{"formula": "Ho-doped antipolar orthorhombic Pbca Hf0.5Zr0.5O2 with 12.5% Ho on the cation sites and 3.12% charge-compensating O vacancies on the O sites", "case": "cell and ions relaxed to zero stress, single Hf14Zr14Ho4O62 SQS cell", "xc": "r2SCAN+rVV10", "remark": "not checked against measurements", "shortest edge length of the pseudo-cubic unit cell [Å]": 5.061, "intermediate pseudocubic lattice parameter [Å]": 5.125, "longest pseudocubic axis [Å]": 5.258}
{"formula": "GaAs", "case": "Mo_Ga, spin magnetic moments of 2 and 1 μB in charge states +1 and 0, respectively", "xc": "DFT-HSE06", "remark": "the spin is unsure", "charge-state transition level (+1/0) referenced to the VBM [eV]": 0.79, "charge-state transition level (+1/0) under the CBM [eV]": 0.56}
{"formula": "fluorine-passivated α-Al2O3(0001) with 15.3 fluorine atoms per nm²", "case": "reaction Al(NH2)* + F* + NH3(g) → Al(NH2)2* + HF(g) at a top Al atom (originally bonded to 3 O and 3 F), cell area 1.37 nm²", "xc": "r2SCAN+rVV10", "remark": "not checked against measurements; a state may be metastable", "reaction energy for uptake of the ligand [eV]": 0.97}
{"formula": "GaN", "case": "Ru_Ga, charge +2, spin 1/2, about Cs symmetry, nucleus: Ga with 4 N at 1.92 to 2.07 Å, 3.19 Å from the atom with the most spin", "xc": "DFT-HSE06", "remark": "the isotropic part lacks core polarization", "⁶⁹Ga principal hyperfine coupling constant (smallest in magnitude) [MHz]": 27.7, "⁶⁹Ga principal hyperfine coupling constant (second largest in magnitude) [MHz]": 28.0, "largest-magnitude principal value of the ⁶⁹Ga hyperfine tensor [MHz]": 50.4}
{"formula": "Ru(CO)4(a) → Ru(CO)3(a) + CO(a) on Al-terminated RuAl(100) with 7.4 adsorbed CO per nm²", "case": "A = 1.07 nm²", "xc": "harmonic transition-state theory on r2SCAN+rVV10//rev-vdW-DF2", "remark": "the same calculation in rev-vdW-DF2 missed its lab check on clean surfaces' barriers; may be too fast, as any rise to the separated fragments isn't counted", "base-10 logarithm of the reaction probability per incident gas molecule at 300 °C, if not blocked by the layer": 0.0}
{"formula": "atomic Cl adsorbed on Si-terminated tetragonal WSi2(112) precovered with 12.1 O per nm²", "case": "1.24 nm² cell", "xc": "rev-vdW-DF2", "remark": "the surface itself rearranges; the layer rearranges into a higher form than its reference, and a lower one may exist; may include a further rebuilding of the surface", "nearest-neighbour Cl_ads–Si_surf distance [Å]": 2.03}
{"formula": "Ni3Si", "sg": "Pm-3m", "case": "vacancy-assisted potassium migration, Ni sublattice, paired with V_Ni, rich limits at the elemental references or the onset of spontaneous vacancy formation, other compounds not considered", "xc": "optB86b-vdW on r2SCAN geometries", "remark": "the same calculation in r2SCAN missed its lab check; diffusion in real samples may be far faster", "activation energy for diffusion including vacancy formation in the nickel-rich limit [eV]": 2.00, "activation energy for diffusion including vacancy formation in the silicon-rich limit [eV]": 1.40}
{"formula": "TiO2 rutile with mixed substitutional and interstitial Zn doping (1 Ti-site Zn and 1 Zn_i per 16 f.u.)", "case": "single-domain Cm phase, lowest-energy configuration sampled, clamped at its stress-free lattice, 0 K, parent rutile axes ordered a ≤ b", "xc": "DFT (LDA)", "remark": "the same calculation in r2SCAN+rVV10 missed its lab check; the rutile cell can't hold a distortion that may lower it; undoped rutile TiO2 comes out much too soft", "dielectric constant along c between fields of ±1 MV/cm": 146, "induced polarization ΔP_c (E ∥ c, 1 MV/cm) [μC/cm²]": 12.84, "W_st (1 MV/cm, E ∥ c) [J/cm³]": 6.34}
{"formula": "amorphous In-Zn oxide (In:Zn = 1:2)", "case": "O atom (bonded to 2 In and 2 Zn; 2.29 Å from the defect) at interstitial H (charge +1; as a hydroxyl; nearest metals Zn at 2.4 Å, Zn at 2.4 Å, Zn at 2.5 Å, Zn at 2.6 Å and In at 2.8 Å)", "xc": "DFT-r2SCAN", "remark": "such values missed their lab check; a learned potential made the glass", "electric quadrupole coupling constant C_Q of the O-17 nucleus [MHz]": 1.69, "electric-field-gradient (EFG) asymmetry η": 0.89}
{"formula": "amorphous mixed oxide of indium, gallium and zinc in the atomic proportions 1:2:1", "case": "O atom (bonded to 2 In, 1 Ga and 1 Zn; 2.95 Å from the defect) at an O vacancy holding two H (charge +2; as one H on metal and a hydroxyl; the missing O was bonded to 1 In, 1 Ga and 1 Zn; nearest metals Zn at 1.9 Å, Ga at 2.1 Å, In at 2.9 Å, Ga at 3.3 Å and Ga at 3.3 Å)", "xc": "HSE06 on r2SCAN geometries", "remark": "such values missed their lab check; a learned potential made the glass", "electric quadrupole coupling constant C_Q of the O-17 nucleus [MHz]": 4.59}
{"formula": "fluorine-terminated silicon (110) with one Si-F bond per top-layer atom", "case": "etch step Cl2(g) → Cl (on a further Si and its neighbour Si) + Cl (on the site's own Si), with the surface's Si-Si parted (the first reaction of Cl2 near the Si-Si chain bond of (*Si)(*SiF)2SiF), in-plane cell area of 1.25 nm²", "xc": "r2SCAN+rVV10", "remark": "not checked against measurements", "E_ads of the reactant (negative if bound) [eV]": -0.28, "reaction energy from separated reactants to product [eV]": -1.18}
{"formula": "outward diffusion of Cl at the Si-terminated tetragonal MoSi2(112) surface", "case": "1.2 Cl atoms/nm², from its most stable site 2.15 to 4.3 Å deep to that up to 2.15 Å deep", "xc": "BEEF-vdW on rescaled rev-vdW-DF2 geometries", "remark": "not checked against measurements; metastable, as a structure with a displaced host atom lies over 1 eV lower; the saddle leads to a state with a displaced host atom; not the effective barrier, as the route passes a lower minimum that would trap the atom", "saddle-point energy relative to the initial site, ZPE not included [eV]": 0.26}